Calculated properties

[DFT (r2SCAN)] Bi2LuO4I [P4/mmm, No. 123] (remark: no self-trapped carrier was found): hole self-trapping energy = 0.00 eV
[r²SCAN+rVV10] S8O (cyclooctasulfur oxide) [Pca2_1, No. 29]: hole self-trapping energy = 0.135 eV, depth of the self-trapped hole's level = 0.61 eV
[DFT (r2SCAN)] Al4SiC4 [Pnma, No. 62] (remark: no self-trapped carrier was found): hole self-trapping energy = 0.00 eV
[DFT (r2SCAN)] wurtzite-derived cadmium germanium nitride (remark: no self-trapped carrier was found): hole self-trapping energy = 0.00 eV
[r²SCAN+rVV10] Al2Cu2Te3S [C2, No. 5] (remark: no self-trapped carrier was found): hole self-trapping energy = 0.00 eV
[DFT (r2SCAN)] Ba2Ta2O7 [Imma]: hole self-trapping energy = 0.544 eV, depth of the self-trapped hole's level = 1.82 eV
[DFT (r2SCAN)] zirconium tin oxide (ZrSnO4) [P2/c, No. 13]: hole self-trapping energy = 0.727 eV, depth of the self-trapped hole's level = 1.92 eV
[DFT (r2SCAN)] Ti3Sb4O12 [Ccc2]: hole self-trapping energy = 0.62 eV, depth of the self-trapped hole's level = 1.63 eV
[DFT (r2SCAN)] monoclinic Cu2SiS3 [Cc] (remark: no self-trapped carrier was found): hole self-trapping energy = 0.00 eV
[r²SCAN+rVV10] SrMo2O11Se2 [P-1, No. 2]: hole self-trapping energy = 0.515 eV, depth of the self-trapped hole's level = 1.35 eV
[DFT (r2SCAN)] In2CuAsTe2 [Cc, No. 9] (remark: no self-trapped carrier was found): hole self-trapping energy = 0.00 eV
[DFT (r2SCAN)] ZnGeAsP [I212121] (remark: no self-trapped carrier was found): hole self-trapping energy = 0.00 eV
[DFT (r2SCAN)] ordered Mg0.2Zn0.8Se [I-4, No. 82] (remark: no self-trapped carrier was found): hole self-trapping energy = 0.00 eV
[DFT (r2SCAN)] Al4GeC4 [P6_3mc, No. 186] (remark: no self-trapped carrier was found): hole self-trapping energy = 0.00 eV
[DFT (r2SCAN)] silver zinc indium sulfide (AgZn3InS5) [P1, No. 1] (remark: no self-trapped carrier was found): hole self-trapping energy = 0.00 eV
[DFT (r2SCAN)] magnesium zirconium nitride (MgZrN2) [I4_1/amd, No. 141] (remark: no self-trapped carrier was found): hole self-trapping energy = 0.00 eV
[DFT (r2SCAN)] Ga2GeSe [I-42d] (remark: no self-trapped carrier was found): hole self-trapping energy = 0.00 eV
[DFT (r2SCAN)] AlTaO4 (aluminum orthotantalate) [C2/m, No. 12]: hole self-trapping energy = 0.708 eV, depth of the self-trapped hole's level = 2.07 eV
[DFT (r2SCAN)] AlScCO [P6_3mc, No. 186] (remark: no self-trapped carrier was found): hole self-trapping energy = 0.00 eV
[DFT (r2SCAN)] HfGeO4 (hafnium germanate) [I4_1/amd, No. 141]: hole self-trapping energy = 0.546 eV, depth of the self-trapped hole's level = 1.69 eV
[DFT (r2SCAN)] NaLaTi2O6 [Pmn21]: hole self-trapping energy = 0.455 eV, depth of the self-trapped hole's level = 1.29 eV
[DFT (r2SCAN)] Ti3GeO8 [P2/m, No. 10]: hole self-trapping energy = 0.143 eV, depth of the self-trapped hole's level = 0.90 eV
[r²SCAN+rVV10] potassium magnesium telluride (K2MgTe2) [Ibam, No. 72]: hole self-trapping energy = 0.15 eV, depth of the self-trapped hole's level = 0.63 eV
[DFT (r2SCAN)] calcium cadmium oxide (CaCd4O5) [P-6m2, No. 187] (remark: no self-trapped carrier was found): hole self-trapping energy = 0.00 eV